{"compound": "ZnPtSr", "system": "(10-10)-oriented slab, around 12 Å in thickness, indices relative to the ordered structure's axes, outermost Sr exchanged for Ba", "method": "HSE06", "work function φ [eV]": 1.94}
{"compound": "IrCaB", "space_group": "C2/m, #12", "system": "(100) face, d_slab = 3.5 Å", "method": "HSE06", "work function φ [eV]": 3.81}
{"compound": "BiIrSb", "space_group": "P21/c, #14", "system": "(100) face, d_slab = 18.3 Å", "method": "HSE06", "remark": "doubtful", "work function φ [eV]": 4.60}
{"compound": "NiHf2", "space_group": "I4/mcm, #140", "system": "(100) face, d_slab = 9.5 Å", "method": "TM", "work function φ [eV]": 3.30}
{"compound": "GaIrRuCr", "system": "(110)-oriented slab, ~10 Å thick, outermost Cr replaced by Mn", "method": "r2SCAN", "remark": "doubtful", "work function φ [eV]": 4.61}
{"compound": "SnIn5Ag2", "space_group": "Cm, #8", "system": "(010) face, d_slab = 4.8 Å", "method": "PBEsol", "work function φ [eV]": 4.11}
{"compound": "Ir4Sc5Mg", "space_group": "P4/mmm, #123", "system": "(110) face, d_slab = 8.9 Å", "method": "LDA", "work function φ [eV]": 3.61}
{"compound": "ZrKTe2", "system": "(11-20)-oriented slab, ca. 8 Å thick, in the ordered crystal's own setting", "method": "vdW-DF-C09", "work function φ [eV]": 3.22}
{"compound": "Cs2Ga3", "space_group": "I4/mmm", "system": "(101) surface, 11.6 Å film", "method": "WC", "work function φ [eV]": 1.38}
{"compound": "AuRa2O3", "space_group": "Immm, #71", "system": "(100) face, d_slab = 7.7 Å", "method": "PBEsol", "work function φ [eV]": 1.94}
{"compound": "IrZrSi", "space_group": "Pnma, #62", "system": "(100) face, d_slab = 13.0 Å", "method": "r2SCAN+SOC", "work function φ [eV]": 4.83}
{"compound": "Au2PdTi", "space_group": "Pmmn, #59", "system": "(100) face, d_slab = 9.4 Å", "method": "WC", "work function φ [eV]": 4.75}